DFT results

We ran TASK on missing O atom near the interface of amorphous Al2O3 with amorphous InGaZn4O7 (z = 0.2 Å into a-InGaZn4O7 (z = 0 at interface 2), bonding neighbors: 1 Al, 1 In, 1 Zn) (remark: one site in one model; the glass itself may hold the carrier; a lower structure may be missing; the same calculation in HSE06 missed its lab check) and found that its +2/0 trap level above the valence band edge of amorphous InGaZn4O7 is 1.84 eV.
When missing O atom near the interface of amorphous HfO2 with amorphous InGaZn4O7 (z = 0.6 Å into a-InGaZn4O7 (z = 0 at interface 1), bonding neighbors: 1 Ga, 1 Hf, 1 Zn) is calculated with TASK (remark: one site in one model; a metastable level in HSE06; the glass itself may hold the carrier; not converged with the cell's size; the same calculation in HSE06 missed its lab check), the +1/0 trap level above the valence band edge of amorphous InGaZn4O7 is 1.59 eV.